{"compound": "YFe2C2", "space_group": "Fddd", "method": "r²SCAN", "magnetization M [μB/atom]": 0.00}
{"compound": "Sb2F5", "space_group": "No. 15", "method": "r2SCAN+rVV10", "magnetization M [μB/atom]": 0.00}
{"compound": "BiAlK", "space_group": "No. 12", "method": "r²SCAN", "magnetization M [μB/atom]": 0.00}
{"compound": "FeCuRb2Cl6", "space_group": "No. 225", "method": "r2SCAN+U+rVV10", "magnetization M [μB/atom]": 0.00}
{"compound": "CrIn2Te6", "space_group": "No. 15", "method": "r2SCAN+rVV10", "magnetization M [μB/atom]": 0.00}
{"compound": "Sc2SiTe5", "space_group": "No. 123", "method": "r2SCAN+rVV10", "magnetization M [μB/atom]": 0.00}
{"compound": "Ir2Ni", "space_group": "No. 71", "method": "r²SCAN", "magnetization M [μB/atom]": 0.00}
{"compound": "PbCd5O2(OH)6F4", "space_group": "P1", "method": "r2SCAN+rVV10", "magnetization M [μB/atom]": 0.00}
{"compound": "RuTeS", "space_group": "R-3", "method": "r2SCAN+rVV10", "magnetization M [μB/atom]": 0.00}
{"compound": "Zn2Nb2Se5", "space_group": "P21/c", "method": "r2SCAN+rVV10", "magnetization M [μB/atom]": 0.00}
{"compound": "MoZrO4", "space_group": "No. 109", "method": "r²SCAN", "magnetization M [μB/atom]": 0.33}
{"compound": "Zr5TiN2", "space_group": "Pmn21", "method": "r²SCAN", "magnetization M [μB/atom]": 0.00}
{"compound": "SiBAsO6", "space_group": "No. 1", "method": "r2SCAN+rVV10", "magnetization M [μB/atom]": 0.00}
{"compound": "Li2FeO6P", "space_group": "No. 11", "method": "r2SCAN+U", "magnetization M [μB/atom]": 0.00}
{"compound": "Cu4Ti3Ca3", "space_group": "No. 74", "method": "r²SCAN", "magnetization M [μB/atom]": 0.00}
{"compound": "RuNb2MgSe6", "space_group": "No. 12", "method": "r2SCAN+rVV10", "magnetization M [μB/atom]": 0.00}
{"compound": "Nb2MgN4", "space_group": "No. 164", "method": "r²SCAN", "magnetization M [μB/atom]": 0.00}
{"compound": "Ta2AuCuSe5", "space_group": "No. 10", "method": "r2SCAN+rVV10", "magnetization M [μB/atom]": 0.00}
{"compound": "RhLiNa2H4", "space_group": "No. 63", "method": "r²SCAN", "magnetization M [μB/atom]": 0.00}
{"compound": "SrTiCu", "space_group": "Cmcm", "method": "r²SCAN", "remark": "the magnetic order is undecided", "magnetization M [μB/atom]": 0.05}
{"compound": "Bi2SiSe5", "space_group": "C2/m", "method": "r2SCAN+rVV10", "magnetization M [μB/atom]": 0.00}
{"compound": "1T-VS2", "space_group": "P-3m1", "method": "r2SCAN+rVV10", "remark": "the magnetic order is undecided", "magnetization M [μB/atom]": 0.33}
{"compound": "InScBa3N4", "space_group": "No. 11", "method": "r2SCAN+rVV10", "magnetization M [μB/atom]": 0.00}
{"compound": "MoZr2CuN4", "space_group": "No. 36", "method": "r²SCAN", "magnetization M [μB/atom]": 0.00}